{"formula": "N vacancy near the SiO₂/polar-GaN interfaces", "case": "in GaN, 0.7 Å from interface 2 (GaN (0001̄), N face, against SiO₂), 3 Ga + 1 Si neighbours", "xc": "TASK", "remark": "one site in one model; shallow levels aren't counted; the defect moves or rebonds away from this site; includes a wider rearrangement of the stack", "stable charge with the Fermi level at the VBM of GaN [e]": 3, "stable charge with the Fermi level at the CBM of GaN [e]": 1}